Computed values

Compound  Space group  Functional  Remark  E_mix (ref. FeCu₂Al₄ and FeCu₂In₄, both I4/mmm) [meV/atom]
Fe2Cu4Al5In3  C2  r2SCAN  doubtful  44.31